DFT results

We ran r2SCAN+D3(BJ) on Sn2S3Te in P3m1 and found that its lattice constant a is 3.753 Å and its lattice constant c is 24.86 Å. We ran PBEsol+U on a (100) slab of orthorhombic YCuO3 in Pnma (9.3 Å film) and found that its calculated smallest direct gap is 0.317 eV. We ran HSE06 on monoclinic SnTaO3 in C2 and found that its calculated gap between filled and empty levels is 0.100 eV. When a (100) slab of tetragonal Mg6AuGa in I4/mmm (9.8 Å film) is calculated with r2SCAN, the work function is 3.82 eV. We ran LDA on a (110) slab of tetragonal HgGeSb2 in I-42d (6.7 Å film) and found that its density of states within about 0.2 eV of the Fermi level is 0.243 states/eV per atom. We ran r2SCAN on a neutral silicon antisite on the palladium site in orthorhombic Hf3PdNiSi3 in Amm2 (48-atom cell) and found that its density of states within about 0.4 eV of the Fermi level is 0.393 states/eV per atom. We ran HSE06 on tetragonal YMnFeSi2 in I-4m2 (remark: doubtful: it includes the strain energy of another functional's geometry) and found that its energy of formation is -0.40 eV/atom. We ran PBEsol+D3(BJ) on a (010) slab of monoclinic NaAlSe2 in C2/c (13.2 Å film) (remark: doubtful: it includes the strain energy of another functional's geometry) and found that its surface energy is 0.34 J/m2. We ran optB88-vdW on selenium incorporated on the tellurium sublattice in monoclinic La4SbAs2Te in P2/m (1 in 4) (remark: doubtful: it includes the strain energy of another functional's geometry) and found that its substitution energy is -0.70 eV. We ran r2SCANh on triclinic Mg2AsP7 in P1 and found that its median energy of the optical transitions is 5.277 eV. We ran r2SCAN+rVV10 on Ni substituting for Mn in MnFeSi2 in Fm-3m (1 in 8) and found that its density of states within about 0.4 eV of the Fermi level is 0.577 states/eV per atom. When the (110) surface of ZrNH in F-43m (8.8 Å film) is calculated with HSE06, the calculated smallest direct gap is 2.323 eV.